Simulation summary

[DFT (LDA)] trigonal GaAl₂PSb₂ (space group P3m1): shear modulus (VRH average) = 37.15 GPa, Hill-averaged Young's modulus = 93.38 GPa, second-order elastic constant C11 = 119.2 GPa, second-order elastic constant C12 = 38.92 GPa, second-order elastic constant C13 = 32.66 GPa
[MACE-MPA-0 (machine-learned potential)] tetragonal AgAlSiS₄ (space group I4̄): shear modulus (VRH average) = 17.73 GPa, Hill-averaged Young's modulus = 46.45 GPa, second-order elastic constant C11 = 58.87 GPa, second-order elastic constant C12 = 24.04 GPa, second-order elastic constant C13 = 35.83 GPa, second-order elastic constant C33 = 60.24 GPa
[EAM (force field)] rhombohedral Pd₂Ag₃ (space group R3̄m): shear modulus (VRH average) = 38.03 GPa, Hill-averaged Young's modulus = 103.8 GPa, second-order elastic constant C11 = 197.1 GPa, second-order elastic constant C12 = 105.5 GPa, second-order elastic constant C13 = 88.02 GPa, second-order elastic constant C33 = 194.7 GPa
[MACE-MPA-0 (machine-learned potential)] orthorhombic LaRhPt (space group Imma): shear modulus (VRH average) = 37.79 GPa, Hill-averaged Young's modulus = 103.8 GPa, Poisson's ratio (Voigt–Reuss–Hill average) = 0.373, vL (polycrystal) = 3.902 km/s, aggregate shear-wave velocity VS = 1.754 km/s, ΘD (elastic) = 218.2 K
[SevenNet-l3i5 (machine-learned potential)] cubic TaRuCoZn (space group F4̄3m): shear modulus (VRH average) = 50.50 GPa, Hill-averaged Young's modulus = 141.6 GPa, second-order elastic constant C11 = 271.6 GPa, second-order elastic constant C12 = 223.6 GPa, second-order elastic constant C44 = 82.71 GPa, Poisson's ratio (Voigt–Reuss–Hill average) = 0.402
[MACE-MPA-0 (machine-learned potential)] tetragonal Hf₄Cr (space group I4/m): shear modulus (VRH average) = 24.60 GPa, Hill-averaged Young's modulus = 68.37 GPa, second-order elastic constant C11 = 150.0 GPa, second-order elastic constant C12 = 74.45 GPa, second-order elastic constant C13 = 83.13 GPa, second-order elastic constant C33 = 146.2 GPa
[PET-OMat-S (machine-learned potential)] AgAuAl2O4 (space group P-6m2), 1 + 1 superlattice: shear modulus (VRH average) = 70.82 GPa, Hill-averaged Young's modulus = 185.5 GPa, Γ-point frequency of the computational cell's topmost phonon branch = 730.0 cm-1, Poisson's ratio (Voigt–Reuss–Hill average) = 0.310
[SevenNet-0 (machine-learned potential)] YCu4Zn2 (space group I4/mmm): shear modulus (VRH average) = 27.07 GPa, Hill-averaged Young's modulus = 74.71 GPa, second-order elastic constant C11 = 136.6 GPa, second-order elastic constant C12 = 88.96 GPa, second-order elastic constant C13 = 72.49 GPa, second-order elastic constant C33 = 197.9 GPa